DFT-r2SCAN run on BaS3 [Aea2], +1.2% uniaxial strain along [010] finished: energy relative to the unstrained cell = 0.337 meV/atom, uniaxial stress, positive in tension = 0.324 GPa
MACE-MPA-0 (machine-learned potential) run on intermetallic V4Cr [#166], shear strain of +2.25% between the [11-20] and [0001] directions finished: energy relative to the unstrained cell = 1.627 meV/atom, shear stress = 1.786 GPa
r²SCAN+rVV10 run on α-Bi2Te3, +3% [11-20] uniaxial strain finished: energy relative to the unstrained cell = 4.676 meV/atom, uniaxial stress, positive in tension = 1.417 GPa
DFT-r2SCAN run on RbBrF2 [P63/mmc], -2% biaxial strain in the (0001) plane finished: energy relative to the unstrained cell = 1.267 meV/atom, mean in-plane stress, positive in tension = -0.375 GPa
PET-OMAD-S (machine-learned potential) run on beta-Y2Si2O7, under biaxial strain of +1.5% in the (100) plane finished: energy relative to the unstrained cell = 3.272 meV/atom, mean in-plane stress, positive in tension = 2.724 GPa
optB88-vdW run on Sr2CN2F2 [#164], +0.5% [1-100] uniaxial strain finished: energy relative to the unstrained cell = 0.094 meV/atom, uniaxial stress, positive in tension = 0.359 GPa
MACE-MPA-0 (machine-learned potential) run on intermetallic PdAl [#198], shear strain of +0.75% between the [110] and [001] directions finished: energy relative to the unstrained cell = 0.157 meV/atom, shear stress = 0.461 GPa
DFT-PBEsol run on In4P3Sb [Amm2], +1.5% biaxial strain in the (100) plane, other dimensions held finished: energy relative to the unstrained cell = 5.213 meV/atom, mean in-plane stress, positive in tension = 1.956 GPa
DFT-r2SCAN run on rock-salt PbSe [Fm-3m], +3% shear strain between [110] and [001] finished: energy relative to the unstrained cell = 1.514 meV/atom, shear stress = 0.549 GPa
PET-OMat-S (machine-learned potential) run on B4PAs2Sb [#25], under biaxial strain of +1% in the (100) plane finished: energy relative to the unstrained cell = 2.696 meV/atom, mean in-plane stress, positive in tension = 2.985 GPa
DFT-PBEsol run on barium gold phosphide Ba2AuP [#225], under biaxial strain of +0.75% in the (111) plane finished: energy relative to the unstrained cell = 0.790 meV/atom, mean in-plane stress, positive in tension = 0.579 GPa
r²SCAN+D3(BJ) run on AuC2N3 [Cmcm], +2.4% biaxial strain in the (001) plane, other dimensions held finished: energy relative to the unstrained cell = 1.784 meV/atom, mean in-plane stress, positive in tension = 0.800 GPa
MS0 run on YScIn2N4 [I-4m2], +3% biaxial strain in the (001) plane finished: energy relative to the unstrained cell = 16.46 meV/atom, mean in-plane stress, positive in tension = 7.021 GPa
DFT-r2SCAN run on SnSe2O6 [#14], +2.4% biaxial (100) strain at constant perpendicular cell length finished: energy relative to the unstrained cell = 5.597 meV/atom, mean in-plane stress, positive in tension = 2.369 GPa
DFT-PBEsol run on ordered Mg0.125Zn0.875O [#156], under biaxial strain of -1.5% in the (0001) plane finished: energy relative to the unstrained cell = 3.565 meV/atom, mean in-plane stress, positive in tension = -3.244 GPa
DFT-r2SCAN run on ordered Si0.5Ge0.5 [#166], under biaxial strain of +1% in the (11-20) plane finished: energy relative to the unstrained cell = 2.591 meV/atom, mean in-plane stress, positive in tension = 1.913 GPa
DFT-r2SCAN run on Cd4Zn2Se2Te3S [P1], -1% biaxial strain in the (100) plane finished: energy relative to the unstrained cell = 1.671 meV/atom, mean in-plane stress, positive in tension = -0.940 GPa
bond-order (force field) run on zinc-blende CdTe [#216], shear strain of +1.12% between the [001] and [110] directions finished: energy relative to the unstrained cell = 0.264 meV/atom, shear stress = 0.221 GPa
GFN1-xTB (tight binding) run on Ge5Si3 [R3m], -1.2% uniaxial strain along [11-20] finished: energy relative to the unstrained cell = 1.103 meV/atom, uniaxial stress, positive in tension = -1.270 GPa
WC run on ordered Cd0.25Zn0.75S0.75Te0.25 [#8], -1.5% [100] uniaxial strain finished: energy relative to the unstrained cell = 0.977 meV/atom, uniaxial stress, positive in tension = -0.898 GPa
vdW-DF-cx run on hexagonal La2O3 [P-3m1], +2% uniaxial strain along [1-100] finished: energy relative to the unstrained cell = 2.121 meV/atom, uniaxial stress, positive in tension = 2.064 GPa
HISS run on Ge13C [I-4m2], +1% biaxial strain in the (001) plane finished: energy relative to the unstrained cell = 2.214 meV/atom, mean in-plane stress, positive in tension = 1.682 GPa
DFT-PBEsol run on ordered CdS0.5Te0.5 [#115], +2.4% [100] uniaxial strain finished: energy relative to the unstrained cell = 2.240 meV/atom, uniaxial stress, positive in tension = 1.055 GPa
EAM (force field) run on intermetallic AuAg3 [#139], -3% biaxial (001) strain at constant perpendicular cell length finished: energy relative to the unstrained cell = 27.07 meV/atom, mean in-plane stress, positive in tension = -9.487 GPa